Formula & Space group & Case & Method & Remark & Result \\
\hline
Ca-substituted m-phase ZrO2 (P21/c) with a Ca cation fraction of 6.25% and a compensating O-vacancy fraction of 3.12% & - & stress-free, Zr30Ca2O62 SQS supercell, one configuration & DFT-HSE06 & not checked against measurements & mean electronic dielectric constant 4.39 \\
dried amorphous SiO2, with strained, exposed Si and 1.4 free OH per nm² & - & methylsilane adsorbed, 1.45 nm² cell & transition-state theory on optB88-vdW//r²SCAN+rVV10 & not checked against measurements; one patch of a glass that a learned potential made; the slab has a lower form & Arrhenius parameter E_a of molecular desorption at 250 °C 0.44 eV; log10 of the first-order rate constant for molecular desorption in s⁻¹ at 150 °C 9.9; log10 of the first-order rate constant for molecular desorption in s⁻¹ at 250 °C 10.9; log10 of the first-order rate constant for molecular desorption in s⁻¹ at 350 °C 11.6; log10 of the first-order rate constant for molecular desorption in s⁻¹ at 450 °C 12.0 \\
alpha-Al2O3 & R-3c & interstitial H next to interstitial H, charge -1, spin 1/2, about C1 symmetry, nucleus: Al with 6 O at 1.87 to 2.00 Å and 1 H at 1.91 Å, 1.91 Å from the atom with the most spin & r²SCAN on HSE06 geometries & this charge is never the stable one & e²qQ/h of ²⁷Al -2.35 MHz; site spin magnetisation (Voronoi-cell integration) 0.003 electrons \\
model 2 of the SiO2/Si(001) interface & - & Si atom (bonded to 1 H at 1.49 Å, 1 O at 1.64 Å and 2 Si at 2.32 to 2.47 Å; bonded to the added H; 1.5 Å into the Si from the interface) at interstitial H (charge 0; spin moment 1 μB; 1.9 Å into the Si from the interface) in a stack & PBEsol ΔSCF on HSE06 geometries & atoms' shifts narrowly missed their lab check; one small model of the interface; the mean of any spin-split line; the frozen core made Si's shifts 12% too large in test molecules & ΔBE (Si 2p, same atom, with defect minus without) -0.22 eV \\
tetragonal (P42/nmc) ZrO2 with Ce on 6.25% of the cation sites, the dopants occupying adjacent cation planes in turn, normal to the c axis of the polar phase & - & relaxed lattice, Zr30Ce2O64 simulation cell & HSE06 on r²SCAN+rVV10 geometries & not checked against measurements & theoretical bandgap energy (counting any defect levels) 4.20 eV \\
(0001) surface of β-Si3N4 with 6.0 OH and 6.0 NH groups per square nanometre & - & reaction O-[C3H9Si]* + MoCl5 → O-MoCl4* + [C3H9Si]Cl at a full inhibitor layer of (dimethylamino)trimethylsilane (bound by SiMe3(NMe2) + H* → SiC3H9* + C2H7N; 2.0 per nm²), 1.50 nm² supercell & rev-vdW-DF2//r²SCAN+rVV10 & not checked against measurements; from a constrained structure, not a true saddle; the slab has a lower form & E_TS relative to the separated reactants 1.73 eV; ΔE‡ (from the adsorbed state) 2.09 eV \\
thermal atomic layer deposition of CoSi from Co(CO)3(NO) followed by SiH3CH3 on the mixed Co/Si-terminated CoSi(100) surface & - & doses: 10 Pa for 2 s then 100 Pa for 10 s, with 5 s purges & a mean-field microkinetic model on RPBE//rev-vdW-DF2 (worse than guessing on published processes) & this model missed its lab check; growth from the precursor alone may be false; the model has no sink for the precursor's carbon, so any that stays limits growth; saturation is unsure, as dense layers rebuild the surface; self-limited growth, off the film's composition, with solid C favoured; may be a numerical spike; growth that counts as self-limited may still rise with the dose & net areal density of Co atoms added per cycle at 300 °C 1.8 atoms/nm²; net areal density of Si atoms added per cycle at 300 °C 3.7 atoms/nm² \\
gaseous MoO2EtCl & - & name: chloro(ethyl)dioxomolybdenum & ωB97M-V//ωB97X-D3(BJ) & - & ΔE_relax (cation, neutral geometry → cation geometry) -0.69 eV; anion relaxation energy (E_relaxed − E_neutral geometry) -0.63 eV \\
gaseous BF(OH2) & - & name: aquafluoroboron & PBE0-D3(BJ)//ωB97X-D3(BJ) & not checked against measurements & anion vertical detachment energy (anion consists of loosely bound fragments) 1.45 eV \\
In-Ga-Zn oxide (amorphous, 3:1:1 metal atomic ratio) & - & Zn atom (bonded to 4 O at 1.88 to 2.07 Å), no defects, quench #2 & DFT-r2SCAN & such values missed their lab check; a learned potential made the glass & ⁶⁷Zn quadrupole coupling C_Q (eQV_zz/h) 22.8 MHz; η_Q 0.88 \\
interstitial O in amorphous In-Zn-O with an In/Zn atomic ratio of 1/5 & - & at a site where it rests at charge 0 as a peroxide ion, with O bonded to In at 2.19 Å, Zn at 2.32 Å, and O bonded to Zn at 1.99 Å, Zn at 2.02 Å, In at 2.34 Å, Fermi level at the conduction band minimum, against ½O2 & DFT-HSE06 & a learned potential made the glass; not checked against measurements, and a related check on crystals missed; one site in one model & charged-state formation energy (q = -2) -1.27 eV \\
NH2 on hydroxyl-covered monoclinic HfO2 (-111) with μ1-OH, bridging OH and H2O densities of 2.3, 2.3 and 2.3 nm⁻², respectively & - & molecularly adsorbed at 0.76 per nm² & ωB97M-V//r²SCAN+rVV10 & not checked against measurements & adsorption energy (negative if bound) -0.93 eV \\
NO adsorbed on Si(100)-(2×1) with one OH and one H per dimer, all OH on the same side of the row & - & molecularly adsorbed at 0.85 per nm² & HSE06-D3//r²SCAN+rVV10 & not checked against measurements; at best metastable, as a reacted form is lower in r2SCAN+rVV10 & adsorption energy (negative if bound) -0.21 eV \\
clean TiN(100) surface & - & C atom (bonded to 3 H and C) of intact adsorbed EtCOOH, adsorbed at a surface density of 0.86 × 10¹⁴ per cm² & r²SCAN on r²SCAN+rVV10 geometries & at best metastable, as a reacted form is lower & C Bader charge (ground state) 0.04 e \\
ruthenium thermal ALD on the Ru(0001) surface by alternating Ru(DMBD)(CO)3 and O2 pulses & - & doses: 10 Pa for 2 s then 100 Pa for 10 s, with 5 s purges, dmbd: 2,3-dimethylbutadiene & a mean-field microkinetic model on rev-vdW-DF2 (worse than guessing on published processes) & this model missed its lab check; the model has no sink for the precursor's carbon, so any that stays limits growth; self-limited growth & net areal density of Ru atoms added per cycle at 300 °C 3.4 atoms/nm²; net areal density of Ru atoms added per cycle at 400 °C 3.7 atoms/nm² \\
amorphous In-Zn oxide (In:Zn = 5:1) & - & In atom (with a share of the trapped electrons; neighbours O at 2.10, 2.13, 2.17 and 2.28 Å; nearest metal In at 2.83 Å; 4.34 Å from the defect) at interstitial H (charge -1; as a hydroxyl; nearest metals In at 2.4 Å, In at 2.7 Å, In at 2.7 Å, In at 2.7 Å and In at 2.8 Å) & r²SCAN ΔSCF & not checked against measurements; a learned potential made the glass; it may ionize in a larger cell; metals trap two of the electrons, and in HSE06 such forms are almost never as stable as charge +1; without the cell's charged background, about 0.2 eV higher per unit of positive charge & In 3d core-level shift (CLS) from the mean In binding energy in the pristine film -0.69 eV \\
hydrogen interstitial (H_i) in amorphous In2O3 & - & sample #4 (180 atoms), Fermi level at the CBM, relative to ½H2 & DFT-r2SCAN & a learned potential made the glass; not checked against measurements; the trap may ionise in a larger cell; includes a lasting rearrangement of the glass & formation energy at the energetically preferred site for a hydroxyl beside a pair of trapped electrons, net charge -1 0.27 eV \\
In-Ga-Zn oxide (amorphous, 1:1:2 metal atomic ratio) & - & Zn atom (bonded to 4 O at 1.94 to 2.05 Å), no defects, quench #1 & DFT-r2SCAN & such values missed their lab check; a learned potential made the glass & ⁶⁷Zn quadrupole coupling C_Q (eQV_zz/h) 18.0 MHz; η_Q 0.18 \\
amorphous InGaZnO4 (cooled at 3 K/ps) & - & In atom (bonded to 5 O; 3.83 Å from the defect) at an O vacancy (charge +2; the missing O was bonded to 3 In; nearest metals In at 2.3 Å, In at 2.6 Å, In at 2.7 Å, Ga at 2.8 Å and Ga at 3.1 Å) & DFT-r2SCAN & not checked against measurements; a learned potential made the glass; without the cell's charged background, about 0.2 eV higher per unit of positive charge; with the core hole its sign may differ & initial-state indium 1s core-electron binding energy minus its mean value in the film without defects 0.68 eV; initial-state In 1s core-level shift (CLS) from the same atom's binding energy in the pristine structure 0.22 eV \\
gaseous SiCl2(OiPr) & - & name: dichloro(isopropoxo)silicon & binary-encounter-Bethe (BEB) theory on Hartree-Fock orbitals with an ωB97M-V threshold & not checked against measurements & σ_max (total electron-impact ionization) 17.5 Å²; E(σ_max) for electron-impact ionization 76 eV \\
C impurity in the (111) Σ7 twist grain boundary of FCC Cu & - & most stable interstitial site, solute coverage of 1 atom per 1.16 nm² & DFT-r2SCAN & this method missed its lab check & segregation energy with respect to the interstitial solute in bulk Cu (negative if bound) -0.58 eV \\
cubic nickel monoaluminide (NiAl) & Pm-3m & Cu diffusion by exchange with a vacancy, occupying the Ni lattice site, associated with a missing Ni atom & RPBE on r²SCAN geometries & the same calculation in r2SCAN missed its lab check; an upper bound & diffusion activation energy at constant vacancy concentration 2.42 eV \\
gas-phase reaction Co(tmeda)Cl2 → Co(tmeda)Cl + Cl & - & tmeda: tetramethylethylenediamine & a collision-limit estimate on CCSD(T)//PBE0-D3(BJ) with Lindemann falloff & not checked against measurements; the program warned about an electronic state & lg(k_upper / s⁻¹) at 300 °C, 100 Pa of N2 -21.0 \\
an isolated pair of neutral N and K atoms & - & lowest electronic state found & scalar-relativistic r²SCAN & - & energy of the next electron configuration found above the lowest at 0.15 Å separation 0.20 eV; energy of the next electron configuration found above the lowest at 0.2 Å separation 0.05 eV; energy of the next electron configuration found above the lowest at 0.25 Å separation 0.12 eV; energy of the next electron configuration found above the lowest at 0.3 Å separation 0.09 eV; energy of the next electron configuration found above the lowest at 0.35 Å separation 0.32 eV; energy of the next electron configuration found above the lowest at 1.6 Å separation 0.43 eV \\
monoclinic zirconium oxide & P21/c & Si_Zr, charge +1, spin 1/2, about C1 symmetry, nucleus: O with 2 Zr at 2.08 to 2.12 Å and 1 O at 2.38 Å, with the most spin & DFT-HSE06 & - & isotropic hyperfine parameter a for ¹⁷O -44.6 MHz; axial component of the ¹⁷O hyperfine tensor, (A∥ − A_iso)/2 -122 MHz; oxygen-17 quadrupole coupling constant (QCC) -13.6 MHz; quadrupolar asymmetry parameter η_Q 0.27; site spin magnetisation (Voronoi-cell integration) 0.813 electrons; s-orbital spin population in the atom's PAW sphere 0.011 electrons \\
pseudomorphic Ag/TiC(100) with a clean substrate surface & - & - & r²SCAN+rVV10 & - & ε = (a_∥ − a_0)/a_0, with a_0 from the film's own fcc (100) 6.0 % \\
metal–ferroelectric–metal stack (P4mm PbTiO3 (001) film, RhAl (001) electrodes with Rh termination, short-circuited) & - & 16 cation planes thick, ending in TiO2 below and PbO above, CsCl-type RhAl strained to fit the film, abrupt single-domain model, polarized away from the top interface, at the interface that the polarization points away from & r²SCAN+rVV10 & not checked against measurements; the electrode is strained by up to 7.8% & area-normalised count of contacts from film oxygen to electrode rhodium 6.6 per nm²; length of the shortest contact between oxygen in the film and rhodium in the electrode 2.01 Å; average O(film)–Rh(electrode) bond length 2.01 Å; area-normalised count of contacts from film lead to electrode rhodium 6.6 per nm²; length of the shortest contact between lead in the film and rhodium in the electrode 2.63 Å; average Pb(film)–Rh(electrode) bond length 2.63 Å \\
gas-phase dissociative ionization e⁻ + InMe(dmae) → In(dmae) + CH3⁺ + 2 e⁻ & - & dmae: 2-dimethylaminoethoxo & PBE0-D3(BJ)//ωB97X-D3(BJ) & not checked against measurements & E_th (thermochemical, 0 K) 10.77 eV \\
the reaction CCH2OH* → CCHOH* + H* on Ir(111) & - & - & r²SCAN+rVV10//rev-vdW-DF2 & not checked against measurements & ΔE of reaction with adsorbates at infinite separation -0.35 eV \\
formation of 2 O* from surface-bound O2 on the (111) facet of Rh with CO already adsorbed at an areal density of 6.0 nm⁻² & - & surface cell area 1.01 nm² & harmonic transition-state theory on rev-vdW-DF2 & this method missed its lab check on clean surfaces' barriers; any barrier to entering the layer is left out & log10 of the reactive sticking probability at 300 °C, assuming no blocking by the layer 0.0 \\
hexagonal boron nitride & - & Ti_B & DFT-HSE06 & this method missed its lab check on levels & zero-phonon line (ZPL) for hole capture at q = 0 3.11 eV; structural relaxation energy after a defect of charge 0 captures a hole 0.57 eV; mean energy of the phonons coupled to hole capture by a centre of charge 0 118 meV; Huang–Rhys factor S (lower bound, hole capture, q = 0) 4.8; classical barrier ΔE_b for non-radiative hole capture in the 0 charge state 2.85 eV; luminescence band maximum for radiative capture of a hole by the defect with charge 0 2.54 eV \\
first saddle point on the pathway for aqueous-phase Si–N cleavage by H2SO4 in a Si(OH)3–NH2 cluster representing silicon nitride & - & 3 further explicit waters, etchant at 1 mol/L, its parts already together, associative path; at this point: Si-O forms and H transfer & B3LYP-D4/C-PCM & - & Si–N_LG distance (LG: leaving group) 1.872 Å; imaginary frequency magnitude 118 cm^-1; length of the partially formed Si-O bond 2.254 Å; angle between the forming bond and the leaving-group bond 177 deg \\